DFT results

BaZn4GeSi2 [P4/mmm, #123]; r²SCAN; energy of formation -0.21 eV/atom
Rb2LaScS4 [P-3m1]; optB86b-vdW; energy of formation -1.95 eV/atom
Ag2GaAl2 [P-3m1, #164]; LDA; energy of formation 0.01 eV/atom
Y2Al [I4/mcm]; optB86b-vdW (remark: doubtful: it includes the strain energy of another functional's geometry); energy of formation -0.24 eV/atom
BaSrSTe [R3m, #160]; rVV10; energy of formation -2.01 eV/atom
Sr2NaLaIr [P4/mmm, #123]; r2SCAN-L; energy of formation -0.28 eV/atom
TaZrC2 [R3m, #160]; r²SCAN; energy of formation -0.67 eV/atom
MgZn4S2Se3 [R3m, #160]; PET-OMAD-S+D3(BJ) (machine-learned potential); energy of formation -0.82 eV/atom
wolframite indium niobate; N12 (remark: doubtful: it includes the strain energy of another functional's geometry); energy of formation -2.24 eV/atom
Sc2InAlN4 [R3m]; PET-OMat-S (machine-learned potential); energy of formation -1.15 eV/atom
Cd3Hg2SeTe4 [I-4m2]; PBEsol; energy of formation -0.29 eV/atom
MgAl2GeN4 [I-42m, #121]; LDA (remark: doubtful: it includes the strain energy of another functional's geometry); energy of formation -1.27 eV/atom
Ga4PAs3 [Amm2, #38]; LDA; energy of formation -0.35 eV/atom
TiMoGe4 [C2/m, #12]; WC (remark: doubtful: it includes the strain energy of another functional's geometry); energy of formation -0.32 eV/atom
TiNbSe4 [P-3m1, #164]; rev-vdW-DF2; energy of formation -1.02 eV/atom
LaScIn [P4/nmm]; PBEsol; energy of formation -0.34 eV/atom
Zn6SeTe5 [P-4m2, #115]; optB86b-vdW (remark: doubtful: it includes the strain energy of another functional's geometry); energy of formation -0.44 eV/atom
silicon ditelluride (SiTe2) [I-42d, #122]; r²SCAN; energy of formation -0.09 eV/atom
Li2B2STe2Se [C2, #5]; revTPSS (remark: doubtful: it includes the strain energy of another functional's geometry); energy of formation -0.44 eV/atom
AlIn2GaO4F4 [Cm, #8]; PBEsol; energy of formation -2.22 eV/atom
SrBe2PAs [I4mm, #107]; LAK (remark: doubtful: it includes the strain energy of another functional's geometry); energy of formation -0.68 eV/atom
CaRu2S4O2 [C2, #5]; PBEsol; energy of formation -0.83 eV/atom
Na2HgSnSSe3 [Cm, #8]; HSE06; energy of formation -0.72 eV/atom
K3ScNb2O8 [P-3m1, #164]; AM05 (remark: doubtful: it includes the strain energy of another functional's geometry); energy of formation -2.66 eV/atom